Simulation summary

With r2SCAN+rVV10, we obtain for orthorhombic LaScO$_{3}$(100) deposited on cubic PbTiO$_{3}$(110) a work of separation (WoS) of 2.75 J m-2, a shortest nearest-neighbor distance across the interface of 1.98 Å and an interfacial dipole of 0.251 eV. Calculations on cubic TiN(100) deposited on cubic Fe(100) with r2SCAN+rVV10 yield a work of separation (WoS) of 3.76 J m-2, a shortest nearest-neighbor distance across the interface of 2.01 Å and a Φ(TiN) − Φ(Fe) of -0.993 eV. Calculations on t-ZrO$_{2}$(100) deposited on tetragonal SnO(001) with r2SCAN+rVV10 yield a work of separation (WoS) of 0.433 J m-2, a shortest nearest-neighbor distance across the interface of 3.24 Å and an interfacial dipole of 0.0669 eV. Calculations on F-43m AlP(110) on Fd-3m Si(110) with r2SCAN+rVV10 yield a work of separation (WoS) of 2.75 J m-2, a shortest nearest-neighbor distance across the interface of 2.29 Å and an interfacial dipole of -0.417 eV. With r2SCAN+rVV10, we obtain for Fm-3m VN(100) on Cmcm CrB(111), fit 3 a work of separation (WoS) of 2.18 J m-2, a shortest nearest-neighbor distance across the interface of 2.00 Å and a Φ(VN) − Φ(CrB) of -1.32 eV. With r2SCAN+rVV10, we obtain for Fm-3m Rh(110) on Im-3m W(110) a work of separation (WoS) of 5.58 J m-2, a shortest nearest-neighbor distance across the interface of 2.49 Å and a Φ(Rh) − Φ(W) of -0.450 eV. Calculations on orthorhombic BaZnF$_{4}$(010) deposited on monoclinic SrBiO$_{3}$(010) with r2SCAN+rVV10 yield a work of separation (WoS) of 0.935 J m-2, a shortest nearest-neighbor distance across the interface of 2.42 Å and an interfacial dipole of -0.118 eV. With r2SCAN+rVV10, we obtain for orthorhombic PdF$_{4}$(100) deposited on orthorhombic FeSe$_{2}$(001) a work of separation (WoS) of 2.56 J m-2, a shortest nearest-neighbor distance across the interface of 1.75 Å and an interfacial dipole of 4.54 eV. Calculations on Os(0001) bonded to N-ended ε-TaN-structured TaN(11$\bar{2}$1) with r2SCAN+rVV10 yield an interfacial cleavage energy of 3.12 J m-2, a min(W$_{sep}$, 2γ_metal) of 3.12 J m-2, a contact angle θ of 98.2 ° and an equilibrium interface separation d$_{eq}$ of 1.36 Å. With r2SCAN+rVV10, we obtain for Pnma PrScO3(001) on F-43m InP(110) a work of separation (WoS) of 1.37 J m-2, a shortest nearest-neighbor distance across the interface of 2.15 Å and an interfacial dipole of -1.53 eV. With r2SCAN+rVV10, we obtain for cubic NaCl(100) deposited on hexagonal LaBr$_{3}$(10$\bar{1}$0) a work of separation (WoS) of 0.147 J m-2, a shortest nearest-neighbor distance across the interface of 2.97 Å and an interfacial dipole of -0.115 eV. With r2SCAN+rVV10, we obtain for TiO$_{2}$(101) (I4$_{1}$/amd) deposited on M'-type GdTaO$_{4}$(001), fit 3 a work of separation (WoS) of 1.28 J m-2, a shortest nearest-neighbor distance across the interface of 2.02 Å and an interfacial dipole of 0.210 eV.